Simulation summary

crystal & system & functional & remark & result \\
\hline
reaction HF + Si(OH)3(OB(OH)2) → BF(OH)2 + Si(OH)4 in aqueous solution & non-ionized species at 1 mol·L⁻¹ in pure water, solvent not modeled explicitly & ωB97M-V/SMD//B3LYP-D4 & ωB97M-V favors borates' fluorination far too much, to judge by measurements; the continuum hydrates HF too weakly & Gibbs energy of reaction at 25 °C -24.8 kJ/mol; electronic energy of reaction -15.8 kJ/mol \\
the aqueous reaction H2O2 + In(OH)2(AsH2)(H2O) → H2O + In(OH)2(OAsH2)(H2O) & undissociated molecules at 1 mol/L in pure water, no explicit solvent & ωB97M-V/C-PCM//B3LYP-D4 & checked against only a few measurements & Gibbs energy of reaction at 25 °C -247.3 kJ/mol \\
the aqueous reaction Si(NH2)2(OSiH3)(NHSiH3) + H2O → SiH3(NH2) + Si(OH)(NH2)2(OSiH3) & undissociated molecules at 1 mol/L in pure water, no explicit solvent & PBE0-D3(BJ)/SMD//B3LYP-D4 & checked against only a few measurements & Gibbs energy of reaction at 25 °C -33.4 kJ/mol \\
the aqueous reaction HCl + Sn(OH)3(OSn(OH)3) → SnCl(OH)3 + Sn(OH)4 & undissociated molecules at 1 mol/L in pure water, no explicit solvent & ωB97M-V/C-PCM//B3LYP-D4 & checked against only a few measurements & Gibbs energy of reaction at 25 °C -59.3 kJ/mol \\
the aqueous reaction H2O2 + Ge(OH)(GeH3)(SiH3)2 → H2O + Ge(OH)(SiH3)2(OGeH3) & undissociated molecules at 1 mol/L in pure water, no explicit solvent & r2SCAN-D4/SMD//B3LYP-D4 & checked against only a few measurements & Gibbs energy of reaction at 25 °C -353.4 kJ/mol \\
the aqueous reaction HF + [Si(OH)3(OB(OH)3)]⁻ → [B(OH)4]⁻ + SiF(OH)3 & undissociated molecules at 1 mol/L in pure water, no explicit solvent & PBE0-D3(BJ)/SMD//B3LYP-D4 & ωB97M-V favors borates' fluorination far too much, to judge by measurements; the continuum hydrates HF too weakly; continuum solvation is poor at so high a charge & Gibbs energy of reaction at 25 °C -22.2 kJ/mol \\
aqueous reaction with reactants H2O2 and GeF3(SnH3) and products H2O and GeF3(OSnH3) & non-ionized species at 1 mol·L⁻¹ in pure water, solvent not modeled explicitly & ωB97M-V/C-PCM//B3LYP-D4 & checked against only a few measurements & Gibbs energy of reaction at 25 °C -325.7 kJ/mol \\
the aqueous reaction H9FN6Si4 (SMILES F[Si]12N[SiH]3N[SiH](N[SiH](N3)N1)N2) + H2O → H11FN6OSi4 (SMILES N[SiH]1N[SiH]2N[SiH](N1)N[Si](O)(F)N2) & undissociated molecules at 1 mol/L in pure water, no explicit solvent & PBE0-D3(BJ)/SMD//B3LYP-D4 & checked against only a few measurements & Gibbs energy of reaction at 25 °C -91.2 kJ/mol \\
the aqueous reaction HCl + GeCl(OH)2(OGeH3) → GeH3(OH) + GeCl2(OH)2 & undissociated molecules at 1 mol/L in pure water, no explicit solvent & PBE0-D3(BJ)/SMD//B3LYP-D4 & checked against only a few measurements & Gibbs energy of reaction at 25 °C -30.9 kJ/mol \\
aqueous reaction with reactants H3PO4 and SiH2(GeH3)2 and products P(O)(OH)2(OSiH2GeH3) and GeH4 & non-ionized species at 1 mol·L⁻¹ in pure water, solvent not modeled explicitly & ωB97M-V/SMD//B3LYP-D4 & checked against only a few measurements & Gibbs energy of reaction at 25 °C -55.8 kJ/mol; electronic energy of reaction -58.0 kJ/mol \\
formation of Sn(OH)4 and ZnCl(OH)(H2O)2 from HCl and Zn(OH)(OSn(OH)3)(H2O)2 in aqueous solution & non-ionized species at 1 mol·L⁻¹ in pure water, solvent not modeled explicitly & ωB97M-V/SMD//B3LYP-D4 & checked against only a few measurements & Gibbs energy of reaction at 25 °C -107.8 kJ/mol; electronic energy of reaction -81.9 kJ/mol \\
aqueous reaction with reactants HCl and SiF(NH2)2(NHSiH3) and products SiH3(NH2) and SiFCl(NH2)2 & non-ionized species at 1 mol·L⁻¹ in pure water, solvent not modeled explicitly & r2SCAN-D4/SMD//B3LYP-D4 & checked against only a few measurements & Gibbs energy of reaction at 25 °C -35.5 kJ/mol \\
aqueous reaction with reactants HF and GeH2(OH)(SiH3) and products GeH2F(OH) and SiH4 & non-ionized species at 1 mol·L⁻¹ in pure water, solvent not modeled explicitly & LC-ωPBE-D3(BJ)/SMD//B3LYP-D4 & checked against only a few measurements; the continuum hydrates HF too weakly & Gibbs energy of reaction at 25 °C -59.5 kJ/mol \\
aqueous reaction H3PO4 + [Si(OH)3(OB(OH)3)]⁻ → Si(OH)3(OP(O)(OH)2) + [B(OH)4]⁻ & non-ionized species at 1 mol·L⁻¹ in pure water, solvent not modeled explicitly & ωB97M-V/C-PCM//B3LYP-D4 & checked against only a few measurements & Gibbs energy of reaction at 25 °C 25.3 kJ/mol \\
aqueous reaction with reactants HF and GeH(OH)2(GeH3) and products H2 and GeF(OH)2(GeH3) & non-ionized species at 1 mol·L⁻¹ in pure water, solvent not modeled explicitly & ωB97M-V/C-PCM//B3LYP-D4 & checked against only a few measurements & Gibbs energy of reaction at 25 °C -57.8 kJ/mol \\
aqueous reaction with reactants HF and GeH(OH)(SiH3)2 and products GeHF(OH)(SiH3) and SiH4 & non-ionized species at 1 mol·L⁻¹ in pure water, solvent not modeled explicitly & ωB97M-V/C-PCM//B3LYP-D4 & checked against only a few measurements & Gibbs energy of reaction at 25 °C -65.5 kJ/mol \\